| formula | case | functional | remark | isotropic HFCC for lanthanum-139 [MHz] | lanthanum-139 axial hyperfine parameter b (with A∥ = a + 2b) [MHz] |
|---|---|---|---|---|---|
| hexagonal lanthana | Sr_La-Y_La, charge 0, spin 1/2, about C1 symmetry, nucleus: La with 7 O at 2.37 to 2.76 Å, 4.42 Å from the atom with the most spin | PBEsol on HSE06 geometries | a lower, rearranged state exists; the isotropic part lacks core polarization | 3.72 | 9.25 |